Computed values

At the r2SCAN+U level, IrNiSrO$_6$ (P-31c, no. 163) shows a total magnetic moment per atom of 0.00 μB/atom.

According to r2SCAN meta-GGA, Mg6Sc5Ti7S24 (P-3m1) has a total magnetic moment per atom of 0.00 μB/atom.

According to r2SCAN+rVV10, SnRh$_2$ZnO$_6$ (R3, no. 146) has a total magnetic moment per atom of 0.00 μB/atom.

At the r2SCAN meta-GGA level, Pd$_4$Ir$_3$Mn$_5$ (P4/mmm, no. 123) shows a total magnetic moment per atom of 0.36 μB/atom.

At the r2SCAN meta-GGA level, TaIr2 (I41/amd) shows a total magnetic moment per atom of 0.00 μB/atom.

According to r2SCAN meta-GGA, Ru$_2$ZrO$_5$ (C2/m, no. 12) has a total magnetic moment per atom of 0.00 μB/atom.

According to HSE06 hybrid DFT, VSrO$_3$ (P4mm, no. 99) has a total magnetic moment per atom of 0.00 μB/atom.

According to r2SCAN+U, MoNi$_3$O$_6$ (C2/m, no. 12) (remark: the magnetic order is undecided) has a total magnetic moment per atom of 0.10 μB/atom.

According to r2SCAN meta-GGA, MgSiO3 post-perovskite (Cmcm) has a total magnetic moment per atom of 0.00 μB/atom.

According to r2SCAN+U+rVV10, Fe$_{10}$ZnLi$_9$Se$_{12}$S$_8$ (I-4, no. 82) has a total magnetic moment per atom of 0.03 μB/atom.

At the r2SCAN meta-GGA level, CdK$_4$AsP (P2$_1$/m, no. 11) shows a total magnetic moment per atom of 0.00 μB/atom.

At the r2SCAN+U level, Ni$_3$Zn$_4$Cd$_2$Mg$_{12}$O$_{21}$ (P-3m1, no. 164) (remark: the magnetic order is undecided) shows a total magnetic moment per atom of 0.14 μB/atom.

According to r2SCAN meta-GGA, cubic Laves phase Ni$_2$Ce has a total magnetic moment per atom of 0.00 μB/atom.

At the r2SCAN+U level, CoO₆Pr₃ (Cmc2₁, orthorhombic) (remark: 4f moments left out) shows a total magnetic moment per atom of 0.40 μB/atom.

At the r2SCAN meta-GGA level, ZnSeBr4 (I-4) shows a total magnetic moment per atom of 0.00 μB/atom.

At the r2SCAN meta-GGA level, Ba5Zr2P3 (Pc) (remark: the magnetic order is undecided) shows a total magnetic moment per atom of 0.09 μB/atom.